First-principles data

triclinic NaCaB₅O₆(OH)₆·5H₂O [P1̄]
functional: r2SCAN+rVV10
elastic constant (C44): 19.3 GPa
elastic constant (C55): 14.5 GPa
elastic constant (C66): 13.7 GPa
elastic constant (C14): 1.0 GPa
elastic constant (C15): 0.8 GPa
elastic constant (C16): 2.9 GPa

tetragonal CaGa₂Al₂ [P4/nmm]
functional: r2SCAN
density: 3.86 g/cm³

tetragonal Ti₂Fe₂Ru₂GaAl [P4̄m2]
functional: r2SCAN
electrons per atom (filled shells, Ga 4s): 1.2
band centre from the Fermi level (filled shells, Ga 4s): -7.53 eV
electrons per atom (filled shells, Ga 4p): 2.6
band centre from the Fermi level (filled shells, Ga 4p): -3.50 eV
electrons per atom (filled shells, Al 3p): 2.4
band centre from the Fermi level (filled shells, Al 3p): -3.39 eV

monoclinic ScTeSe₄ [C2/m]
functional: r2SCAN+rVV10
colour CIELAB (L*): 67
colour CIELAB (a*): 0.00
colour CIELAB (b*): -5
colour CIELAB (C*): 5